amorphous mixed oxide of indium, gallium and zinc in the atomic proportions 1:3:6, Zn atom (bonded to 4 O at 1.87 to 2.14 Å), quenched structure 7, no defects; r2SCAN meta-GGA (remark: such values missed their lab check; a learned potential made the glass); nuclear quadrupole coupling constant C_Q of ⁶⁷Zn: -30.1 MHz; asymmetry parameter η of the electric field gradient tensor: 0.87